Simulation summary

Compound	Space group	System	Functional	Remark	Result
In2GaAs2Sb	I-4m2	-	vdW-DF2	doubtful: it includes the strain energy of another functional's geometry	formation energy from the elements -0.11 eV/atom
CoNi2Au3Sn6	C2/m, No. 12	(100) surface, 6.3 Å film	r2SCAN	doubtful	density of electronic states g(E) within roughly 0.2 eV on either side of the Fermi level 0.743 states/eV per atom